Simulation summary

CoCp2 adsorbed on bare GaAs(110), coverage 0.74 per nm², intact
functional: r2SCAN+rVV10
adsorption-induced deformation energy of the surface: 0.22 eV
E_def(adsorbate): 0.21 eV
interaction energy (E_int) of the distorted fragments, adsorbate and surface: -1.46 eV
dispersion component of the adsorption energy from the nonlocal correlation functional: -0.44 eV

initially bare hexagonal La2O3(0001), after replacing 5.8 O per nm² by 2 Br each, 1.20 nm² cell
functional: r2SCAN+rVV10
remark: a rebuilt layer, which a real surface needn't reach; from a provisional projection
pre-modification mean ICOHP of the back bonds to O that survive, at surface La that becomes bonded to 1 added Br: -3.25 eV
final-state average ICOHP of the unbroken back bonds to O of surface La atoms having 1 added Br neighbors: -3.05 eV

low-cristobalite SiO2(101) (single-silanol coverage: 4.9 nm⁻²), band of the O-H stretch of weakly hydrogen-bonded OH bonded to Si (the highest in wavenumber of 3 such; one mode per cell) at the reacting site after the step O-H* + HfCp2Cl2 → O-Hf(C5H5)2Cl* + HCl, 1.6 nm² cell
functional: PBEsol
remark: not checked against measurements; the product may have lower forms; rough, from few k-points
absolute IR intensity A per cell (E ∥ surface, both directions summed): 280 km/mol

the reaction CH3CH2I* → C2H5* + I* on Ru(0001) precovered with 1.9 (MeCp) per nm², 1.59 nm² cell
functional: harmonic transition-state theory on RPBE//rev-vdW-DF2
remark: further bonds break past the saddle
log10 of the forward rate constant in s⁻¹ at 200 °C: 10.7
log10 of the forward rate constant in s⁻¹ at 300 °C: 11.1
log10 of the forward rate constant in s⁻¹ at 400 °C: 11.3
log10(k_rev/s⁻¹) at 300 °C, per site at unit coverages: 0.2

bare Ge(100)-p(2×2), buckled-dimer reconstruction, reaction Ti(NMe2)4 → Ti(NMe2)3* + NMe2* (dissociative adsorption), 1.28 nm² cell
functional: RPBE//r2SCAN+rVV10
remark: not checked against measurements; a more strongly bound state lies off this path
E_ads before reaction (negative = bound): 0.54 eV

hexagonal MoTe2, interstitial K atom
functional: HSE06
nearest-neighbour distance dNN of K (neighbour: Te), charge +1: 2.97 Å
nearest-neighbour distance dNN of K (neighbour: Te), charge 0: 2.97 Å

TiSi2 (space group Fddd, no. 70), Y diffusing by the vacancy mechanism, on Ti's site, paired with a vacancy of Ti, axes a < b < c
functional: optB86b-vdW on r2SCAN geometries
remark: not checked against measurements; an upper bound; activation energies built on it missed their lab check
energy barrier for migration parallel to [10-1]: 3.63 eV
upper limit on the migration energy for diffusion in all three dimensions: 3.68 eV
peak energy of the highest impurity–vacancy exchange step, measured from the most strongly bound impurity–vacancy pair: 3.26 eV

N diffusion along the coincidence interface of Ru(0001) with Al-terminated α-Al2O3(0001), matched at 3:1 surface cells, rotated by 30°, Al2O3 strained by -1.6% and -1.6%
functional: r2SCAN
remark: this method missed its lab check; an idealized interface; some host atoms leave their sites in the lowest form; the cell's two interfaces act on each other across the thin layer
excess energy of N on an interstitial site over the most favorable N configuration there: 0.00 eV

ZrO2:(Al,H) in the polar Pca2₁ phase, 6.25% cation-site Al and 3.12% anion-site H, stress-free, one quasi-random Zr30Al2O62H2 cell, uniform polarization reversal with oxygen crossing the cation planes, through Pbcm
functional: r2SCAN
remark: the same calculation in r2SCAN+rVV10 missed its lab check; real films switch at far lower fields
intrinsic coercive field for forward switching, from the steepest slope of the energy path: 14.9 MV/cm
intrinsic switching field from the maximum slope of the energy path, backward: 15.5 MV/cm

TiAl (space group P4/mmm, no. 123), L10 structure, under a constant hydrostatic tension of 2 GPa, in tension along [001], other stresses relaxed, stress and strain counted from the hydrostatic state
functional: r2SCAN
lowest normal-mode frequency of a small supercell at tensile strain ε = 2.5% (centre-of-mass translations omitted, negative for an unstable mode): 2.22 THz

rutile SnO2, N–Sb complex (N_O–Sb_Sn), in its lowest form at each charge
functional: DD-r2SCAN
remark: the supercell may bias an open shell's anisotropy; not checked against measurements
biaxial strain coefficient of the formation energy ((001) plane, tensile strain positive) in charge state +1, Fermi energy at the valence-band maximum: 5 meV/%
rate of change of formation energy with axial tensile strain, stress applied along [100] only, charge +1, electron chemical potential at the valence band maximum: 1 meV/%

Si-I, Au–Mn complex (Au_Si–Mn_i), charge 0, spin 2, about Cs symmetry, nucleus: Si with 4 Si at 2.32 to 2.43 Å and 1 Mn at 2.50 Å, 2.5 Å from the atom with the most spin
functional: r2SCAN on HSE06 geometries
remark: sensitive to the k-mesh
integrated spin magnetization in the atom's Voronoi volume: 0.072 electrons

clean Mo(110), surface Mo atom (bonded to 10 Mo, and to Cl and Al of the adsorbate; 0.1 Å above the adsorbate-free surface's top heavy atom; one of 2 alike) beside reacted AlMeCl2 (split into CH3Al (on Mo) and 2 × Cl (on Mo)), coverage 0.89 per nm²
functional: r2SCAN on r2SCAN+rVV10 geometries
remark: other products may be lower
initial-state Bader charge of Mo (no core hole): -0.10 e
net Bader charge of the core-ionized molybdenum atom, core-hole charge included: -0.53 e
full span of initial-state Mo 3d5/2 XPS shifts within the set of like atoms (highest − lowest): 0.13 eV

rutile TiO2 (space group P4_2/mnm, no. 136), Mg–Mg complex (Mg_Ti–Mg_Ti), charge -1, spin 1/2, about C1 symmetry, nucleus: O with 1 O at 1.32 Å, 2 Mg at 2.03 to 2.25 Å and 1 Ti at 2.56 Å, 1.32 Å from the atom with the most spin
functional: DD-PBE0 on HSE06 geometries
remark: this charge is never the stable one
isotropic part of the ¹⁷O hyperfine tensor: -30.2 MHz
anisotropic part b of the ¹⁷O hyperfine interaction (A∥ = a_iso + 2b): -76.9 MHz
integrated spin magnetization in the atom's Voronoi volume: 0.436 electrons

Ge DB backed by three Ge atoms near the Ge(001)/GeO2 interface, 0.9 Å into the Ge from interface 1, total charge 0, reaction: Ge-H + NH3 → Ge-NH2 + H2
functional: HSE06
remark: one path at one site in one model; an end point may not be fully relaxed; not checked against measurements
initial state (IS) energy with the noninteracting neutral passivated defect and NH3 gas molecule as the reference: 0.70 eV
final-state energy minus the summed energies of the separate neutral passivated site and gas-phase NH3 molecule: 0.91 eV

4H-SiC, substitutional Nb on the Si site, 4H polytype, charge -1, spin 1, on the quasi-cubic site of Si, about C3v symmetry
functional: HSE06
total carbon spin population: 0.36 electrons
total niobium spin population: 1.29 electrons
total silicon spin population: 0.35 electrons

InP (space group F-43m), Cu on In's site at the P core of the Lomer edge dislocation, Burgers vector 1/2⟨110⟩, line along ⟨110⟩, glide plane (001), core structure: 5/7 ring, one defect per 16.7 Å of line
functional: HSE06 on r2SCAN geometries
remark: the same calculation in r2SCAN missed its lab check in Si; includes the potential of a charged line, which depends on the cell; the crystal between the cell's cores is strongly sheared
defect–dislocation interaction energy, attraction counted as positive, Fermi energy 0.44 eV above the valence band edge: 1.10 eV
defect–dislocation interaction energy, attraction counted as positive, Fermi energy 0.91 eV above the valence band edge: 0.85 eV

ZrO2:La (Pca2₁, 6.25% cation-site substitution, 1.56% of O sites vacant for charge balance), (111) film at -1% biaxial strain, one quasi-random Zr30La2O63 cell, uniform polarization reversal with oxygen crossing the cation planes, through Pbcm
functional: r2SCAN+rVV10
transition-state cell volume normalised by the number of cation sites: 33.65 Å3
theoretical energy gap (at the transition state): 3.78 eV

hydroxylated α-Al2O3(0001), with 15.3 bridging OH per nm², reaction O-H* + Ti(OEt)4 → O-Ti(OEt)3* + EtOH (first ligand exchange), 1.37 nm² cell
functional: transition-state theory on rev-vdW-DF2//r2SCAN+rVV10
remark: r2SCAN+rVV10 missed its lab check on barriers; the products lie above the transition state
log10 k for the surface reaction of the adsorbed reactant (k in s⁻¹, 100 °C): 9.6
log10 k for the surface reaction of the adsorbed reactant (k in s⁻¹, 200 °C): 10.2
log10 k for the surface reaction of the adsorbed reactant (k in s⁻¹, 300 °C): 10.7
log10 k for the surface reaction of the adsorbed reactant (k in s⁻¹, 400 °C): 11.0

a single Mo adatom on Rh(111) with a quarter monolayer of N
functional: transition-state theory on RPBE with PBEsol's prefactor
remark: not checked against measurements; the added element's arrangement is assumed
single-path hopping rate in the most favorable direction at 25 °C: 5.1e-06 s⁻¹
single-path hopping rate in the most favorable direction at 100 °C: 0.022 s⁻¹
single-path hopping rate in the most favorable direction at 250 °C: 310 s⁻¹
single-path hopping rate in the most favorable direction at 400 °C: 63000 s⁻¹

aqueous-phase silicon–nitrogen bond hydrolysis assisted by H3PO4 in silicon nitride modeled as the Si(OH)3-NHSiF3 cluster, 3 further explicit waters, etchant at 1 mol/L, associative path
functional: ωB97M-V/SMD//B3LYP-D4
remark: this method missed its lab check; ωB97M-V's Si-N barriers are far below those from measured etch rates
free energy of activation ΔG_act (25 °C, max. rise from reactants or any prior minimum): 76.1 kJ mol⁻¹
per-bond log10 TST rate (rate in s⁻¹) for 1 M etchant at T = 25 °C: -0.5
log10 k_Eyring (second order, per bond, k in L mol⁻¹ s⁻¹, dilute limit, 25 °C): -0.5

H2O adsorbed on Ir(111) with a precoverage of 2.9 CH2CHCH2 nm⁻², 1.03 nm² cell
functional: optB88-vdW//rev-vdW-DF2
remark: the same calculation in rev-vdW-DF2 missed its lab check on clean surfaces; it binds differently on the clean surface
adsorption energy penalty vs. the clean surface (positive = weaker binding): 0.14 eV

amorphous mixed oxide of indium, gallium and zinc in the atomic proportions 2:3:1, O atom (bonded to 2 Ga and 2 Zn; 3.15 Å from the defect) at interstitial H (charge -1; as a hydroxyl; nearest metals In at 2.6 Å, Ga at 2.6 Å, In at 2.7 Å, Ga at 2.8 Å and In at 2.8 Å)
functional: LAK on r2SCAN geometries
remark: such values missed their lab check; a learned potential made the glass; metals trap two of the electrons, and in HSE06 such forms are almost never as stable as charge +1; includes a lasting rearrangement of the glass
nuclear quadrupole coupling constant C_Q of ¹⁷O: 3.25 MHz

amorphous mixed oxide of indium, gallium and zinc in the atomic proportions 3:2:1, O atom (bonded to 1 In, 2 Ga and 1 Zn; 2.93 Å from the defect) at interstitial H (charge -1; as H on metal; nearest metals In at 1.8 Å, Ga at 2.0 Å, Zn at 2.0 Å, Ga at 2.8 Å and Ga at 3.1 Å)
functional: LAK on r2SCAN geometries
remark: such values missed their lab check; a learned potential made the glass; usually not the lowest form at this charge
nuclear quadrupole coupling constant C_Q of ¹⁷O: 2.27 MHz